Computed values

r2SCAN+rVV10 gives the reaction Ga* + 3 F* + PEt3(g) → Ga vacancy + GaF3(PEt3)(g) at a top Ga atom (originally bonded to 3 F and 2 O) on fluorinated β-Ga2O3(010), with 11.6 F per nm² (1.37 nm² cell) (remark: not checked against measurements; the surface is metastable, as it has a lower form) an overall reaction energy, normalized per atom removed of 2.97 eV. HSE gives the fluorine-vacancy pair (F_O–V_N) in sinoite (disilicon dinitride oxide) (charge +1, spin 1/2, about C1 symmetry, nucleus: Si with 1 O at 1.60 Å and 2 N at 1.70 to 1.73 Å, 3.2 Å from the atom with the most spin) (remark: this charge is never the stable one) a net spin within the atom's Voronoi cell of 0.238 electrons, a s-orbital spin population in the atom's PAW sphere of 0.039 electrons, a PAW-sphere p spin population of the atom of 0.080 electrons and an atomic d spin population ρd (PAW sphere) of 0.016 electrons.